Calculated properties

[r2SCAN+rVV10 with HSE06 band edges] ScAlN2(010) (Pmc2_1) [wurtzite (10-10)] contacted by molybdenum diphosphide (111) (Cmc2_1) (remark: this method failed a lab check: a barrier's change between two metals on one substrate): n-SBH = 1.35 eV, p-SBH = 2.85 eV
[r2SCAN+rVV10] aluminum(111) (Fm-3m) with a Zr3Al3C5(0001) (P6_3/mmc) overlayer, coincidence cell 2: W_sep = 2.25 J/m2, closest atomic contact across the interface = 2.69 Å, work function difference (Zr3Al3C5 minus Al) = -0.715 eV